r2SCAN+rVV10 gives Pt3Zr3Sb4 (I-43d) a crystal density of 10.72 g/cm3, an energy relative to the most stable decomposition products of 37 meV/atom and an atomization energy per atom of 5.66 eV/atom. r2SCAN+rVV10 gives CuC2S2 (C2/m) a crystal density of 3.44 g/cm3, an energy relative to the most stable decomposition products of 171 meV/atom, an atomization energy per atom of 5.10 eV/atom and an electronic density of states at the Fermi level N(E_F) of 0.37 per eV per atom.